At the r2SCAN meta-GGA level, Ga27As26Se (space group F-43m) shows a mass density of 5.24 g/cc, an energy above the convex hull of competing phases of 21 meV/atom, a cohesive energy Ec of 3.29 eV/atom and a total DOS at the Fermi energy of 0.09 per eV per atom.

At the r2SCAN meta-GGA level, ScAuAl (space group P-62c) shows a mass density of 8.09 g/cc, an energy above the convex hull of competing phases of -94 meV/atom, a cohesive energy Ec of 4.51 eV/atom and a total DOS at the Fermi energy of 0.40 per eV per atom.